DFT results

compound; symmetry; theory; second-order nonlinear coefficient d at 1550 nm for identically polarised fields, maximised over direction [pm/V]; powder d_eff (λ = 1550 nm) [pm/V]; phase-matched figure of merit d_eff²/n³ at 1550 nm [pm²/V²]; maximum phase-matched d_eff at 1550 nm [pm/V]
In1 Na1 Se1 Te1; I212121; at 1550 nm, r²SCAN carried to HSE06's gap by Miller's rule; 29.93; 21.91; 0.00; 0.00